Simulation summary

Formula  Space group  Case  Method  Remark  Result
3C-SiC (F-43m) with Zn on 1.56% of the C sites (7.6×10²⁰ cm⁻³)  -  periodic array of neutral dopants, at the undoped r2SCAN lattice, no spin-orbit coupling  r²SCAN  not checked against measurements  mean energy of the minority-spin Zn p level in the conduction band (above the valence band edge) 2.02 eV; bottom of the minority-spin Zn p level in the conduction band (above the valence band edge) 1.91 eV; top of the minority-spin Zn p level in the conduction band (above the valence band edge) 2.17 eV; filling of the minority-spin Zn p level in the conduction band 1.0 %; share on Zn of the minority-spin Zn p level in the conduction band 27 %
h-BN-like AlN with 6.25% Hf and 2.08% compensating vacancies on the cation sublattice, constrained to be planar  -  on a wurtzite-phase (0001) template at +2% epitaxial strain, single quasirandom Al44Hf3N48 supercell  r2SCAN+rVV10  -  volume per cation site 19.40 Å³; c/a ratio 1.366; mean in-plane stress (positive if tensile) -16.9 GPa
pristine Ni(111)  -  ordered monolayer of the phosphonic acid C8H19O3P (R-PO(OH)2 → RPO3* + H2, R = octyl), Γ = 3.85 molecules nm⁻², 1/cell  rev-vdW-DF2  not checked against measurements; uncertain by about 0.2 μB  change in the ferromagnetic slab's spin moment on coating 0.6 μB per molecule
gas-phase dissociative ionization e⁻ + Cr(CO)4(NCMe) → Cr(CO)4 + MeCN⁺ + 2 e⁻  -  NCMe: acetonitrile  ωB97M-V//ωB97X-D3(BJ)  not checked against measurements  thermochemical threshold energy at 0 K 13.16 eV
SiO2/Si0.75Ge0.25(110) strained to Si  -  Si atom (bonded to 4 O at 1.59 to 1.63 Å; 3.4 Å from the defect's centre; 2.5 Å into the amorphous SiO2 from the interface) at interstitial H (charge -1; 0.1 Å into the Si0.75Ge0.25 from the interface) in a stack  r2SCAN ΔSCF on HSE06 geometries  atoms' shifts narrowly missed their lab check; one small model of the interface; the frozen core made Si's shifts 12% too large in test molecules  core-level Si 2p binding-energy shift (relative to the same atom without the defect) -0.73 eV
dissociation of adsorbed N2O into adsorbed N2 and O on the Rh(111) surface precovered with 1.9 MeCp ligands per nm²  -  cell cross-section 1.57 nm^2  RPBE//rev-vdW-DF2  the top lies below the separated reactants or products  reverse activation barrier from the separately adsorbed products 2.45 eV; energy of the transition state relative to the gas-phase reactant 0.11 eV
Sn adatom on Hf(0001)  -  -  transition-state theory on r2SCAN+rVV10 with PBEsol's prefactor  this method missed its lab check on barriers; the slab's magnetism may be an artefact  rate per path of hopping in the easiest direction (25 °C) 1e+09 s⁻¹; rate per path of hopping in the easiest direction (100 °C) 4.6e+09 s⁻¹; rate per path of hopping in the easiest direction (250 °C) 2.5e+10 s⁻¹; rate per path of hopping in the easiest direction (400 °C) 6.4e+10 s⁻¹
Al diffusion along the (11-21)[1-100] symmetric tilt grain boundary in hcp Ru  -  -  RPBE  the same calculation in r2SCAN missed its lab check  activation energy including any defect formation (along [1-100]) 2.97 eV; activation energy including any defect formation (along [11-2-6]) 2.97 eV; activation energy in the easiest direction minus the bulk's -1.46 eV; activation energy in the easiest direction minus the bulk's, plus the segregation energy -1.99 eV
reaction Ir(hfac)(CO)2* + O* → Ir(CF3C(O)CC(CF3)O)(CO)2* + OH* on Ir(100)  -  hfac: hexafluoroacetylacetonate  harmonic transition-state theory on r2SCAN+rVV10//rev-vdW-DF2  the same calculation in rev-vdW-DF2 missed its lab check on barriers  log10 of the forward rate constant in s⁻¹ (200 °C, per site at unit coverages) 2.5; log10 of the forward rate constant in s⁻¹ (300 °C, per site at unit coverages) 4.3; log10 of the forward rate constant in s⁻¹ (400 °C, per site at unit coverages) 5.7; log10 of the backward rate constant in s⁻¹ (300 °C, per site at unit coverages) -0.4
bare Mo(110)  -  band of the antisymmetric C-H stretch of CH3 bonded to N (2 modes per cell) at the reacting site before the step NMe2* → MeN=CH2* + H* (earlier: NMe2 is adsorbed alone), 1.1 nm² cell  r2SCAN+rVV10  such values missed their lab check in r2SCAN+rVV10  harmonic wavenumber (intensity-weighted mean) 3029 cm-1; anharmonic wavenumber (Morse estimate) 2875 cm-1; harmonic wavenumber with D in place of H 2246 cm-1
a-Ga-Zn-O (cation ratio Ga:Zn = 2:1)  -  Ga atom (bonded to 4 O; 3.78 Å from the defect) at an O vacancy with one H 3.5 Å away (charge -1; as H on metal; the missing O was bonded to 2 Ga and 1 Zn; the metals nearest to the vacant site are Ga at 1.3 Å, Ga at 1.8 Å, Zn at 2.1 Å, Ga at 3.2 Å and Ga at 3.5 Å)  LAK on r2SCAN geometries  such values missed their lab check; a learned potential made the glass; metals trap two of the electrons; the sign means little, as η is near 1  quadrupole coupling C_Q of ⁷¹Ga -14.3 MHz
p(2×2) buckled-dimer reconstruction of clean Si(100)  -  etch step CF3I(g) → CF3 (on 1 Si) + I (on 1 Si) (CF3I breaking its C-I bond), supercell cross-section 1.18 nm²  transition-state theory on HSE06-D3(BJ)//r2SCAN+rVV10  not checked against measurements  log10 of the rate of crossing the barrier in s⁻¹ (from the gas at 1 Torr, per free site, 600 °C) 3.8; log10 of the rate constant of crossing the barrier in s⁻¹ (from the adsorbed state, 25 °C) 6.9; log10 of the rate constant of crossing the barrier in s⁻¹ (from the adsorbed state, 250 °C) 9.6; log10 of the rate constant of crossing the barrier in s⁻¹ (from the adsorbed state, 600 °C) 11.0
neutral pyridine loss from gaseous Co(CO)2(NO)(py) upon electron attachment to give Co(CO)2(NO)⁻  -  py: pyridine  ωB97M-V//ωB97X-D3(BJ)  not checked against measurements; spin-contaminated  thermochemical threshold energy at 0 K -0.49 eV
near-interface Al-O bond (regular, non-defective) in the Al2O3/GaN(0001) stack  -  1.1 Å into the amorphous Al2O3 from interface 2, the N face, (000-1), of GaN against Al2O3, total charge 0, reaction: Al-O + H2 → Al-H + H-O  r2SCAN + transition-state theory with a kT/h prefactor  one path at one site in one model; not checked against measurements  log10 of the zero-point-corrected forward rate per second (at 125 °C) -10.0; log10 of the zero-point-corrected forward rate per second (at 400 °C) -0.4; log10 of the zero-point-corrected reverse rate per second (at 125 °C) 9.3; log10 of the zero-point-corrected reverse rate per second (at 400 °C) 11.0
polar orthorhombic HfO2  Pca21  nearest-neighbor O_i–O_i pair, charge +1, spin 1/2, about C1 symmetry, nucleus: O with 1 O at 1.43 Å and 2 Hf at 2.07 to 2.11 Å, part of the defect, 2.54 Å from the atom with the most spin  DD-PBE0 on HSE06 geometries  this charge is never the stable one; the electron may be partly the host's own  isotropic ¹⁷O hyperfine coupling a -0.34 MHz; axial ¹⁷O hyperfine coupling b (A∥ = a + 2b) -4.65 MHz; quadrupole coupling eQVzz/h of ¹⁷O -17.8 MHz; net spin on the atom (in its Voronoi cell) 0.020 electrons
regular C-C bond with added 2 H near the interface of SiO2 on the polar faces of 4H-SiC (model 4)  -  1.1 Å into the 4H-SiC from its (0001) silicon-face interface with SiO2 (interface 1)  r²SCAN  one site in one model; not checked against measurements  binding energy (positive if bound) relative to 2 free H atoms (charge -1 before and after) 4.56 eV